DFT results

According to r2SCAN, CaSnTeO6 [P312] has an rms thermal displacement of Ca atoms parallel to c at 298 K of 0.077 angstrom, a root mean square atomic displacement (Ca, ⊥ c, 298 K) of 0.086 angstrom, an rms thermal displacement of Sn atoms parallel to c at 298 K of 0.082 angstrom, a root mean square atomic displacement (Sn, ⊥ c, 298 K) of 0.060 angstrom, an rms thermal displacement of Te atoms parallel to c at 298 K of 0.073 angstrom and a root mean square atomic displacement (Te, ⊥ c, 298 K) of 0.057 angstrom. According to r2SCAN, schiavinatoite (NbBO4) has an rms thermal displacement of Nb atoms parallel to c at 298 K of 0.042 angstrom, a root mean square atomic displacement (Nb, ⊥ c, 298 K) of 0.046 angstrom, an rms thermal displacement of B atoms parallel to c at 298 K of 0.052 angstrom, a root mean square atomic displacement (B, ⊥ c, 298 K) of 0.060 angstrom, an rms thermal displacement of O atoms parallel to c at 298 K of 0.054 angstrom and a root mean square atomic displacement (O, ⊥ c, 298 K) of 0.067 angstrom. At the r2SCAN level, ordered Ba0.5Sr1.5Sn [Pmc2_1, orthorhombic] shows a √⟨u_a²⟩ of Sn at 298 K of 0.118 angstrom, a root-mean-square displacement of tin atoms along b at 298 K of 0.118 angstrom and an rms thermal displacement of Sn atoms parallel to c at 298 K of 0.128 angstrom. At the r²SCAN+rVV10 level, KLaGeS4 [P2_1, monoclinic] shows a √⟨u_a²⟩ of Ge at 298 K of 0.100 angstrom, a root-mean-square displacement of germanium atoms along b at 298 K of 0.108 angstrom, an rms thermal displacement of Ge atoms parallel to c at 298 K of 0.114 angstrom, a √⟨u_a²⟩ of S at 298 K of 0.120 angstrom, a root-mean-square displacement of sulfur atoms along b at 298 K of 0.136 angstrom and an rms thermal displacement of S atoms parallel to c at 298 K of 0.120 angstrom. According to r2SCAN, magnesium metaborate (MgB2O4) [C2/c, monoclinic] has a √⟨u_a²⟩ of Mg at 298 K of 0.069 angstrom, a root-mean-square displacement of magnesium atoms along b at 298 K of 0.076 angstrom, an rms thermal displacement of Mg atoms parallel to c at 298 K of 0.066 angstrom, a √⟨u_a²⟩ of B at 298 K of 0.063 angstrom, a root-mean-square displacement of boron atoms along b at 298 K of 0.063 angstrom and an rms thermal displacement of B atoms parallel to c at 298 K of 0.057 angstrom. At the r²SCAN+rVV10 level, aurous iodide (AuI) [P4_2/ncm, tetragonal] shows an rms thermal displacement of Au atoms parallel to c at 298 K of 0.177 angstrom, a root mean square atomic displacement (Au, ⊥ c, 298 K) of 0.170 angstrom, an rms thermal displacement of I atoms parallel to c at 298 K of 0.161 angstrom and a root mean square atomic displacement (I, ⊥ c, 298 K) of 0.173 angstrom. According to r²SCAN+rVV10, InSbSe2 [R-3m, rhombohedral] has an rms thermal displacement of In atoms parallel to c at 298 K of 0.134 angstrom, a root mean square atomic displacement (In, ⊥ c, 298 K) of 0.128 angstrom, an rms thermal displacement of Sb atoms parallel to c at 298 K of 0.137 angstrom, a root mean square atomic displacement (Sb, ⊥ c, 298 K) of 0.134 angstrom, an rms thermal displacement of Se atoms parallel to c at 298 K of 0.114 angstrom and a root mean square atomic displacement (Se, ⊥ c, 298 K) of 0.107 angstrom. According to r2SCAN, MoCr2Si6 [C222, orthorhombic] has a √⟨u_a²⟩ of Si at 298 K of 0.062 angstrom, a root-mean-square displacement of silicon atoms along b at 298 K of 0.061 angstrom and an rms thermal displacement of Si atoms parallel to c at 298 K of 0.060 angstrom.